## BaIrZn3 [#129]
DFT (r2SCAN) results
position of the reflectivity dip: 710 nm
dip reflectance: 17 %

## Tl2Pd3PtS6 [#164]
r2SCAN shifted to the HSE06 gap results
n_⊥c (λ = 589 nm): 4.76
c-axis refractive index at 589 nm: 4.56

## Rb4Na2BiSb [#187]
r2SCAN+rVV10 shifted to the HSE06 gap results
n_⊥c (λ = 589 nm): 3.20
c-axis refractive index at 589 nm: 3.27

## FeBO3 (iron(III) borate) [#62]
r2SCAN+U results
average spin moment per Fe atom including induced moments: 5 μB

## Cs2TlInF6 [#225]
DFT (r2SCAN) results
ΔH_f: -2.77 eV/atom

## Sr2Pd5As2 [#123]
DFT (r2SCAN) results
mean Sr Bader volume: 17.5 Å³
mean Pd Bader volume: 20.9 Å³
mean As Bader volume: 20.3 Å³

## CaVF7 [P21/m]
DFT (r2SCAN) results
energy separation between the two highest valence bands: 0.00 eV

## Ga3ZrI7 [#8]
r2SCAN+rVV10 results
volume: 38.0 Å³/atom